Computed values

substitutional defect Re_Mo in an unsupported 2H-MoS2 sheet one monolayer thick | HSE06 hybrid DFT (remark: depends on the cell's size; a hybrid suits the metal reservoir poorly; not checked against measurements) | formation energy when neutral (from hcp Re and bcc Mo): 1.90 eV
Re substituting for Se in free-standing monolayer 2H-WSe2 | HSE06 hybrid DFT (remark: a hybrid suits the metal reservoir poorly; not checked against measurements) | formation energy when neutral (from hcp Re and solid Se): 5.74 eV
Au adatom on free-standing monolayer 2H-WTe2 | rev-vdW-DF2 (remark: not checked against measurements) | formation energy when neutral (from fcc Au): 2.17 eV
substitutional defect Ga_Te in an unsupported 2H-MoTe2 sheet one monolayer thick | r2SCAN+rVV10 (remark: a lower bound, as the guest's own compounds aren't counted; not checked against measurements) | formation energy when neutral (Mo-rich, with Ga from solid Ga): 1.76 eV | formation energy when neutral (Te-rich, with Ga from solid Ga): 2.10 eV